triclinic ordered CaC2N2Se0.5S1.5 in No. 1; HSE06 (remark: doubtful: the cell and its end members may not have kept one structure); ΔH_mix relative to CaC2N2S2 (C2/c) and CaC2N2Se2 (C2/c) 1.534 meV/atom